## LiMoPd$_3$ (space group I4mm, tetragonal)
DFT (r2SCAN) results
atomic volume: 14.3 Å³/atom

## Ta8MoN9 (space group R3m)
DFT (r2SCAN) results
bulk modulus: 361 GPa

## K$_2$Zn$_5$Te$_6$ (space group P$\bar{4}$m2, tetragonal)
r²SCAN+rVV10 results
atomic volume: 29.6 Å³/atom

## Cs$_2$HfSBr$_4$ (space group P4/mmm, tetragonal)
r²SCAN+rVV10 results
crystallographic density D$_x$: 4.52 g cm⁻³
energy above the convex hull of competing phases: 48 meV atom⁻¹
energy of cohesion: 4.04 eV atom⁻¹